Simulation summary

- ULaBa$_2$O$_6$ in R$\bar{3}$: r²SCAN+U ΔE$_f$ -3.53 eV atom⁻¹
- AgMgSc in I4mm: r2SCAN CIE 1976 lightness 76, CIE 1976 a* coordinate -4, color parameter b* 8, C* 9